| crystal | symmetry | functional | ⟨γ⟩_Wulff [J m⁻²] | largest {hkl} Wulff area fraction [%] | ECS flatness | elongation of the equilibrium crystal habit | formation energy of a 5-nanometer particle [eV per atom] |
|---|---|---|---|---|---|---|---|
| orthorhombic Ba$_3$MoN$_4$ | Pbca | DFT-r2SCAN | 0.63 | 54 | 1.21 | 1.23 | -0.965 |